formula & space group & functional & r2SCAN+SOC band gap [eV] \\
\hline
Ag$_{2}$GeTe$_{2}$Se & Cmc2$_{1}$, #36 & r2SCAN with spin-orbit coupling & 0.17 \\
CdSnSbAs & Cc & r2SCAN with spin-orbit coupling & 0.00 \\